First-principles data

Calculations on a C atom (in a molecule with no bond to the surface; bonded to 2 H, N and C; one of 2 alike) of intact adsorbed SiMe3(NEt2) on α-Al<sub>2</sub>O<sub>3</sub> (0001) (hydroxylated, bridging OH: 15.3 nm⁻²) (coverage 0.73 per nm²) with r2SCAN ΔSCF on r2SCAN+rVV10 geometries (remark: its lab check passed, but had no case like this) yield a C 1s binding energy (referenced to the vacuum level of the adsorbate-free surface, calibrated to one measured line) of 290.03 eV. Calculations on a C atom (bonded to 3 H and C; one of 3 alike) of intact adsorbed (3-aminopropyl)triethoxysilane on dried a-SiO<sub>2</sub> with strained, exposed Si atoms and 1.4 free OH groups per nm² (coverage 0.69 per nm²) with PBEsol ΔSCF on r2SCAN+rVV10 geometries (remark: its lab check passed, but had no case like this; one small patch, and a learned potential made the glass; the surface is metastable, as it has a lower form) yield a C 1s binding energy (referenced to the vacuum level of the adsorbate-free surface, calibrated to one measured line) of 290.92 eV. With PBEsol ΔSCF on r2SCAN+rVV10 geometries, we obtain for a C atom (in C5O5W; bonded to O and W; C-O 1.15 Å, C-W 1.97 Å) of the adsorbed product of the step W(CO)6 → W(CO)5* + CO on hydroxylated m-HfO<sub>2</sub>(-111) slab with 2.3 singly coordinated and 2.3 bridge-bonded OH groups per nm² of surface (coverage 0.76 per nm²) (remark: its lab check passed, but had no case like this; the product may have lower forms) a C 1s binding energy (referenced to the vacuum level of the adsorbate-free surface, calibrated to one measured line) of 291.42 eV. With HSE06 ΔSCF on r2SCAN+rVV10 geometries, we obtain for a C atom (in C2H5; bonded to 2 H and C, and to Zr of the surface; C-C 1.53 Å, C-surface Zr 2.39 Å) of the adsorbed product of the step ZnEt* → Zn* + Et* (earlier: ZnEt2 dissociates at its bond to Et) on clean monoclinic ZrO<sub>2</sub>(-111) surface (coverage 0.75 per nm²) (remark: its lab check passed, but had no case like this; the product may have lower forms) a C 1s binding energy (referenced to the vacuum level of the adsorbate-free surface, calibrated to one measured line) of 288.17 eV. Calculations on a C atom (in C6H18N3Ti; bonded to 2 H, N and C; one of 2 alike) of the adsorbed product of the step N-Ti(NEtMe)3* + NH3 → N-Ti(NH2)(NEtMe)2* + HNEtMe (earlier: Ti(NEtMe)4 binds at N-H and loses NEtMe as HNEtMe) on TiN(111), with a full layer of NH in the places of the next N (coverage 1.08 per nm²) with r2SCAN ΔSCF on r2SCAN+rVV10 geometries (remark: its lab check passed, but had no case like this; an idealized termination; the product may have lower forms; the hole is probably overscreened in this small cell) yield a C 1s binding energy (referenced to the Fermi level, calibrated to one measured line) of 286.20 eV. With PBEsol ΔSCF on r2SCAN+rVV10 geometries, we obtain for a C atom (in CH3In; bonded to 3 H and In) of reacted InMe3 (split into CH3In (on Si) and 2 × CH3 (on Si)) on bare Si(111), with adatoms and rest atoms (2×2) (coverage 0.65 per nm²) (remark: its lab check passed, but had no case like this; the real surface's full reconstruction is left out; other products may be lower) a C 1s binding energy (referenced to the vacuum level of the adsorbate-free surface, calibrated to one measured line) of 288.23 eV. Calculations on a C atom (in C3H10NOSn; bonded to 3 H and Sn) of the adsorbed product of the step O-SnMe(NMe2)2* + H2O → O-SnMe(NMe2)(OH)* + HNMe2 (earlier: SnMe(NMe2)3 binds at O-H and loses NMe2 as HNMe2) on (0001) face of wurtzite-structure ZnO after hydroxylation, carrying 5.6 OH bridges per nm² (coverage 0.92 per nm²) with HSE06 ΔSCF on r2SCAN+rVV10 geometries (remark: its lab check passed, but had no case like this; the slab has an unscreened polarization field; the slab's own field lowers the top's lines by roughly 0.2 eV against the substrate's; the product may have lower forms) yield a C 1s binding energy (referenced to the vacuum level of the adsorbate-free surface, calibrated to one measured line) of 287.81 eV. With r2SCAN ΔSCF on r2SCAN+rVV10 geometries, we obtain for a C atom (bonded to H and 2 C, and to Ru of the surface; one of 4 alike) of intact adsorbed NiCp2 on pristine Ru(0001) (coverage 0.99 per nm²) (remark: its lab check passed, but had no case like this; partly dissociated, with a bond stretched by over 18%) a C 1s binding energy (referenced to the Fermi level, calibrated to one measured line) of 283.87 eV.